Simulation summary

Task: estimate the PBEsol result for PtPdTe$_2$Se$_2$ [Pc].
Answer: K$_0$ 104 GPa